DFT results

| formula | system | method | remark | decadic logarithm of the uptake rate ratio r(Ru(0001))/r(SiOCH) at 150 °C | decadic logarithm of the uptake rate ratio r(Ru(0001))/r(SiOCH) at 250 °C | decadic logarithm of the uptake rate ratio r(Ru(0001))/r(SiOCH) at 350 °C |
|---|---|---|---|---|---|---|
| Ru(0001) (bare) versus SiOCH, represented by methylated amorphous SiO2 with 2.8 Si–CH3 and 1.4 OH per nm² | initial uptake of RuO4 after the inhibitor acetic acid (100 Pa; a layer with a one-molecule gap in each cell wherever it stays, which leaves SiOCH with none), precursor gas at 10 Pa | transition-state theory on r2SCAN+rVV10 (no better than guessing on published processes) | this method missed its lab check on sticking probabilities; first steps on ideal surfaces, not a film's selectivity; one patch of a glass that a learned potential made; the slab may have a lower form; this approach missed its lab check on selectivity; uptake on Ru(0001) is rough; uptake on SiOCH may be too low | 13.2 | 11.5 | 10.2 |